Computed values

Q: What does r2SCAN meta-GGA give for interstitial H near the interface of GeO2 on Ge(110) (2.4 Å into the Ge from interface 2, bonded to 2 Ge at charge +1, bonded to 1 Ge at charge -1) (remark: one site in one model; shallow levels aren't counted)?
A: The stable charge across the gap of Ge is 1 e.

Task: estimate the r2SCAN meta-GGA result for a Si vacancy near the interface of pseudomorphic Ge on Si(001) (7.5 Å into the Si from interface 1, at a site bonded to 4 Si) (remark: one site in one model; shallow levels aren't counted).
Answer: stable charge across the gap of Ge -2 e

Q: What does HSE06 hybrid DFT give for near-interfacial oxygen vacancy in the SiO2/Ge(001) system (d = 0.4 Å into Ge from interface 2, 2 bonded Ge neighbours) (remark: one site in one model; shallow levels aren't counted)?
A: The stable charge across the gap of Ge is 0.00 e.